With PBEsol ΔSCF on r2SCAN+rVV10 geometries, we obtain for an N atom (bonded to 2 C and Hf, and to Hf of the surface; one of 2 alike) of intact adsorbed Hf(NEtMe)4 on surface-hydroxylated m-HfO2(-111) (2.3 OH_t and 2.3 OH_br per nm²) (θ = 0.76 nm⁻²) (remark: not checked against measurements) a XPS chemical shift of N 1s referenced to N bonded to 2 C and one Hf in TEMAHf vapor of -0.16 eV.
Calculations on an N atom (bonded to 2 C and Si, and to Al of the surface; N-C 1.50 Å, N-Si 1.82 Å, N-surface Al 2.10 Å) of intact adsorbed SiMe2(NMe2)2 on a-Al2O3 (7.2 F/nm²) (θ = 0.90 nm⁻²) with HSE06 ΔSCF on r2SCAN+rVV10 geometries (remark: not checked against measurements; one small patch, and a learned potential made the glass; the surface is metastable, as it has a lower form) yield a ΔE_b(N 1s) vs. N bound to 2 C and one Si in gaseous (CH3)2Si[N(CH3)2]2 of 3.03 eV.
Calculations on an N atom (in a molecule with no bond to the surface; bonded to 2 C and Hf; one of 3 alike) of intact adsorbed HfCp(NMe2)3 on amorphous SiO2 with 4.1 OH per nm² (coverage 0.69 per nm²) with PBEsol ΔSCF on r2SCAN+rVV10 geometries (remark: not checked against measurements; one small patch, and a learned potential made the glass; the surface is metastable, as it has a lower form; at best metastable, as a reacted form is lower) yield a core-level N 1s binding-energy shift relative to N bonded to 2 C and Hf in gaseous HfCp(NMe2)3, a mean over 3 such atoms of 0.52 eV.
With r2SCAN ΔSCF on r2SCAN+rVV10 geometries, we obtain for a surface N atom (bonded to 3 Al, and to Pt of the adsorbate; 0.1 Å above the adsorbate-free surface's top heavy atom; one of 2 alike) beside adsorbed Pt(MeCp)Me3 (with a ligand detached from its metal) on AlN(10-10) (clean surface) (θ = 1.08 nm⁻²) (remark: its lab check passed, but had no case like this; partly dissociated, with a bond stretched by over 18%) a binding energy offset of the nitrogen 1s photoemission peak from the substrate's own peak of -0.26 eV, an initial-state contribution to the substrate-referenced nitrogen 1s binding-energy shift of 0.04 eV and a N 1s core-level shift from the substrate line (final-state part only) of -0.30 eV.
Calculations on an N atom (bonded to 2 C and Ti, and to Ga of the surface; one of 2 alike) of intact adsorbed Ti(NMe2)4 on bare GaN(10-10) (coverage 1.01 per nm²) with r2SCAN ΔSCF on r2SCAN+rVV10 geometries (remark: not checked against measurements; partly dissociated, with a bond stretched by over 18%) yield a shift in nitrogen 1s binding energy from that of nitrogen bonded to 2 C and Ti in gaseous tetrakis(dimethylamino)titanium of 0.71 eV, an initial-state part of the N 1s shift (relative to N bonded to 2 C and Ti in gaseous Ti(NMe2)4) of 1.88 eV and a final-state (screening) part of the N 1s shift (relative to N bonded to 2 C and Ti in gaseous Ti(NMe2)4) of -1.17 eV.
With HSE06 ΔSCF on r2SCAN geometries, we obtain for a C_N center in h-boron nitride (P63/mmc) (at the measured lattice, charge +1, atom: N with 3 B at 1.43 to 1.46 Å, 2.5 Å from the defect) (remark: such values missed their lab check) a N 1s BE shift vs. pristine crystal of 0.80 eV.